DFT results

Crystal  Symmetry  Theory  Remark  Transition-state (TS) energy for H2 splitting at the r2SCAN level [eV]  r2SCAN dissociative adsorption energy of H2 (adjacent fragments) [eV]
C3Sc2Tl2Zr2(0001) surface  P-3m1  DFT-r2SCAN  on the Sc side of (0001), next to Sc  -0.07  -2.57